(001)-oriented rock-salt MgS surface in Fm3̄m, no. 225, film 7.8 angstroms in thickness | GGA-PBEsol | average nearest-neighbor distance: 2.542 Å | extent of the slab's atomic coordinates along the surface normal: 5.308 Å | minimum atomic pair distance r_min: 2.491 Å
ZrPtSe₃Te in P3m1, no. 156 | r2SCAN+D3(BJ) | a: 3.819 Å | cell length c: 11.77 Å
HfZr2MoC4 in Cm | GGA-PBE | formation enthalpy: -0.70 eV/atom
SnS2 in Pa-3, (110) surface, 4.5 Å film | GGA-PBE | E_surf: -0.12 J/m^2